DFT results

Calculations on Ga3Al5O12 (R3) with HSE06 hybrid DFT yield a calculated bandgap of 6.43 eV.